DFT results

body-centered cubic sodium(110) on ζ-Fe2N-type ditungsten carbide (010), lattice match 3 was studied in r²SCAN+rVV10, where its W_sep equals 1.96 J/m² and its shortest nearest-neighbor distance across the interface equals 2.55 Å. Within r²SCAN+rVV10, P-3m1 Sc2C(0001) on P21/c As2Se3(010) (remark: this method failed a lab check: work of separation) is found to have a W_sep of 2.95 J/m². Within r²SCAN+rVV10, cubic sodium sulfide (111) on hexagonal SrIn2P2(0001) is found to have a W_sep of 0.405 J/m², a shortest nearest-neighbor distance across the interface of 2.70 Å and a dipole-induced potential shift at the interface of -2.64 eV. Within r²SCAN+rVV10, cubic lithium selenide (110) on orthorhombic calcium titanate (100) is found to have a W_sep of 0.765 J/m², a shortest nearest-neighbor distance across the interface of 1.84 Å and a dipole-induced potential shift at the interface of 0.217 eV. hexagonal zirconium diboride (10-11) on orthorhombic copper monotelluride (001) was studied in r²SCAN+rVV10, where its W_sep equals 0.843 J/m², its shortest nearest-neighbor distance across the interface equals 2.38 Å and its contact potential difference (CPD) equals -0.569 eV. orthorhombic lanthanum lutetium oxide (100) on tetragonal Si3Ge(210) [diamond structure (310)] was studied in r²SCAN+rVV10, where its W_sep equals 1.56 J/m², its shortest nearest-neighbor distance across the interface equals 1.70 Å and its dipole-induced potential shift at the interface equals -2.75 eV. Within r²SCAN+rVV10, hexagonal manganese telluride (0001) on trigonal neodymium oxyselenide (0001) is found to have a W_sep of 0.279 J/m², a shortest nearest-neighbor distance across the interface of 3.60 Å and a dipole-induced potential shift at the interface of 0.0400 eV. trigonal magnesium chloride (0001) on orthorhombic palladium tetrafluoride (100) was studied in r²SCAN+rVV10, where its W_sep equals 0.134 J/m², its shortest nearest-neighbor distance across the interface equals 2.80 Å and its dipole-induced potential shift at the interface equals -1.70 eV. Within r²SCAN+rVV10, fcc copper(100) on cubic silver hexafluoroantimonate (110) (remark: this method failed a lab check: work of separation) is found to have a W_sep of 0.933 J/m². hexagonal magnesium(0001) on CrSi2-type niobium digermanide (0001) was studied in r²SCAN+rVV10, where its W_sep equals 2.01 J/m², its shortest nearest-neighbor distance across the interface equals 2.65 Å and its contact potential difference (CPD) equals -0.424 eV. cubic calcium oxide (100) on cubic antiperovskite Ca3PN(100) was studied in r²SCAN+rVV10, where its W_sep equals 0.841 J/m², its shortest nearest-neighbor distance across the interface equals 2.32 Å and its dipole-induced potential shift at the interface equals -0.644 eV. cubic yttrium dihydride (111) on bixbyite gadolinium oxide (110), lattice match 2 was studied in r²SCAN+rVV10 (remark: this method failed a lab check: work of separation), where its W_sep equals 0.853 J/m². Within r²SCAN+rVV10, pyrite-type platinum diarsenide (100) on cubic thorium(IV) phosphide (100) is found to have a W_sep of 1.52 J/m², a shortest nearest-neighbor distance across the interface of 2.28 Å and a dipole-induced potential shift at the interface of 1.55 eV. D03-ordered triiron aluminide (100) on cubic cobalt(II,III) oxide (100), lattice match 2 was studied in r²SCAN+rVV10 (remark: this method failed a lab check: work of separation), where its W_sep equals 3.29 J/m². I-42d MgGeP2(001) on Fd-3m Ge(110), fit 2 was studied in r²SCAN+rVV10, where its W_sep equals 1.65 J/m², its shortest nearest-neighbor distance across the interface equals 2.40 Å and its dipole-induced potential shift at the interface equals -0.220 eV. Within r²SCAN+rVV10, Fm-3m K2SnCl6(100) on Fm-3m RbBr(100) is found to have a W_sep of 0.168 J/m², a shortest nearest-neighbor distance across the interface of 3.15 Å and a dipole-induced potential shift at the interface of 0.150 eV.